Computed values

Calculations on SmHI2 (P6_3/mmc, No. 194) with rev-vdW-DF2 (remark: 4f levels left out) yield an isolated-layer electron affinity of 3.057 eV.